compound & space group & system & method & remark & result \\
\hline
BaMnFeAs2 & I-4m2 & Cd substituting for Mn, 1 in 5 & r2SCAN & - & lattice parameter a 4.143 Å; c-axis lattice parameter 13.30 Å; mean dopant–neighbour distance over the 4 closest atoms 2.651 Å; atomic volume change ΔΩ/Ω0 2.438 % \\
InSb-IV & Cmcm & (110) face, 13.0 Å film & HSE06 & doubtful: it includes the strain energy of another functional's geometry & surface energy σ 0.58 J/m2 \\
Fe4Co3 & - & (001)-oriented film, about 10 Å thick ({100} on the underlying cubic axes), with Ru for the outermost Fe & PBEsol & - & spin polarisation of the electronic states near the Fermi level -18.76 %; largest atomic spin magnetic moment 2.775 Bohr magnetons \\
Ca5Ag4Zn & - & (101)-oriented film, about 7 Å thick ({510} on the underlying cubic axes), with Au for the outermost Ag & r2SCAN & - & density of states within about 0.2 eV of the Fermi energy 0.595 states/eV per atom \\